{"compound": "Cu3HgS8", "space_group": "R-3", "method": "r2SCAN+rVV10", "volume [Å³/atom]": 17}
{"compound": "hexagonal Ti2PN", "space_group": "P63/mmc", "method": "r2SCAN+rVV10", "volume [Å³/atom]": 12}
{"compound": "monoclinic Mo3As5", "space_group": "C2/m", "method": "r2SCAN+rVV10", "volume [Å³/atom]": 17}
{"compound": "tetragonal Ag2HgGeTe4", "space_group": "I-42m", "method": "r2SCAN+D4", "energy of formation [eV/atom]": -0.1}